Computed values

- amorphous Ga-Zn oxide (Ga:Zn = 1:2), Zn atom (bonded to 4 O; to 5 O without the defect; 3.22 Å from the defect) at an O vacancy (charge 0; the missing O was bonded to 1 Ga and 3 Zn; nearest metals Zn at 1.4 Å, Zn at 1.8 Å, Zn at 1.8 Å, Ga at 3.2 Å and Zn at 3.2 Å): LAK on r2SCAN geometries (remark: such values missed their lab check; a learned potential made the glass; includes a lasting rearrangement of the glass) quadrupole coupling C_Q of ⁶⁷Zn 38.0 MHz
- amorphous In-Zn-O with In:Zn = 1:3, Zn atom (bonded to 5 O; 3.82 Å from the defect) at interstitial H (charge -1; as H on metal; nearest metals Zn at 1.6 Å, Zn at 1.9 Å, In at 2.2 Å, Zn at 3.0 Å and Zn at 3.1 Å): HSE06 on r2SCAN geometries (remark: such values missed their lab check; a learned potential made the glass; usually not the lowest form at this charge) quadrupole coupling C_Q of ⁶⁷Zn 17.5 MHz
- amorphous In-Zn-O with In:Zn = 1:1, Zn atom (bonded to 4 O at 1.95 to 2.04 Å), defect-free, quenched sample 5: r2SCAN with semicore states (remark: such values missed their lab check; a learned potential made the glass) quadrupole coupling C_Q of ⁶⁷Zn 19.3 MHz
- amorphous Ga-Zn-O with Ga:Zn = 1:1, Zn atom (bonded to 4 O at 1.89 to 2.01 Å), defect-free, quenched sample 4: r2SCAN with semicore states (remark: such values missed their lab check; a learned potential made the glass) quadrupole coupling C_Q of ⁶⁷Zn -19.0 MHz